DFT results

| crystal | system | theory | remark | result |
|---|---|---|---|---|
| amorphous La2Si2O7 | reaction La-O + HBr → La-Br + H-O of one molecule with one La-O bond, at one 2.46 Å bond picked as typical, with the attacked La bonded to 6 O, and the leaving O to 1 Si and 2 La at angles of 120° and 132° to the bond, in the product | r²SCAN+rVV10 | a learned potential made the glass; other bonds change too; the molecule falls apart with no barrier | Bader charge of the attacked La 2.20 e; Bader charge of the leaving O -1.49 e; Bader charge of the molecule's Br -0.67 e; Bader charge of the transferred H 0.65 e |
| LaAlO3 in the amorphous state | reaction La-O + CH3OH → La-OCH3 + H-O of one molecule with one La-O bond, site: 2.64 Å La–O bond (typical), attacked La CN 7 (O), leaving O with 2 Al and 1 La neighbours at 92° and 113° to the bond, transition state | r²SCAN+rVV10 | a learned potential made the glass; other bonds change too; the attacked bond doesn't fully break | Bader charge of the attacked La 2.12 e; Bader charge of the leaving O -1.52 e; Bader charge of the molecule's O -1.29 e; Bader charge of the transferred H 0.66 e |